Calculated properties

With r2SCAN + T-matrix and Boltzmann transport, we obtain for a ruthenium-for-silicon substitution (Ru_Si) in zinc-blende silicon carbide (with 1 × 10²⁰ cm⁻³ of charge-neutral defects) (remark: this method missed its lab check; may not be converged in the phonon mesh) a lattice thermal conductivity κL at 200 K of 302 W/(m K), a lattice thermal conductivity κL at 400 K of 178 W/(m K) and a lattice thermal conductivity κL at 600 K of 127 W/(m K).